Simulation summary

When a free-standing (-111) slab of monoclinic (P21/c) ZrO2 with 6 cation layers (bare, doped with 1 Ba for Zr and 1 O vacancy per 44 Å² cell, dopants in the outermost cation layer) is calculated with r²SCAN on r²SCAN+rVV10 geometries (remark: not checked against measurements), the solution energy per Ba from rock-salt (B1) BaO, precipitating monoclinic ZrO2 is -1.089 eV per Ba and the vacuum-level offset of the doped film minus that of the undoped film (dopant-side face relative to the opposite face) is -1.76 eV.